Computed values

We ran DFT-r2SCAN on Ti₅RuFe₄ (space group P4/mmm) and found that its cell length a is 2.968 Å and its cell parameter along the c axis is 14.82 Å.
When ZrSe2Br2 (space group P-1) is calculated with r²SCAN+D3(BJ), the enthalpy of formation is -1.41 eV atom⁻¹.